DFT results

We ran PBEsol on a (010)-oriented LuYNi2In surface [Amm2] (slab thickness = 7.7 Å) and found that its surface energy is 1.54 J/m^2.
We ran SevenNet-0 (machine-learned potential) on a (110)-oriented Co2PdNi surface [Pmmm] (slab thickness = 6.2 Å) and found that its surface energy is 1.56 J/m^2.
When the (111) surface of Ta [Im-3m] (4.8 Å film) is calculated with PBE, the surface energy is 2.74 J/m^2. When Ta (bcc, Im-3m) is measured, the mean surface energy is 2.8 J/m².
We ran PBE on a (001)-oriented orthorhombic perovskite strontium zirconium trioxide surface [Pnma] (slab thickness = 8.7 Å) and found that its surface energy is 1.09 J/m^2.